[r2SCAN+D4] AgI in P63/mmc: theoretical band gap of the free-standing monolayer = 2.85 eV